Computed values

missing O atom near the interface of amorphous La2O3 with amorphous HfO2, a-HfO2 side, 2.2 Å from interface 2, site with 4 Hf nearest neighbors; HSE06 (remark: one site in one model; a metastable level; the glass itself may hold the carrier; this method missed its lab check; includes rebonding); vertical transition level relative to the a-La2O3 valence band maximum, q = -1 → -2: 4.93 eV; ionic relaxation energy in charge state -2 after a vertical transition from charge state -1: 0.86 eV; vertical transition level relative to the a-La2O3 valence band maximum, q = -2 → -1: 2.88 eV; ionic relaxation energy in charge state -1 after a vertical transition from charge state -2: 1.20 eV; mass-weighted atomic displacement on charge capture or emission, ΔQ (-1/-2): 13.2 amu^½ Å